Crystal & Space group & System & Functional & Wavenumber of the lowest-lying optical phonon at the Brillouin zone centre (negative if imaginary) [cm^-1] \\
\hline
Ge2Si & C2/m & +0.5% biaxial strain in the (001) plane & PBEsol & 82.83 \\